Simulation summary

[r2SCAN meta-GGA] InAl7N8 (space group Cm), interstitial O, an ordered alloy: r_min(O–N), charge state q = +1 = 1.39 Å, r_min(O–N), charge state q = 0 = 1.49 Å, r_min(O–Al), charge state q = -2 = 1.79 Å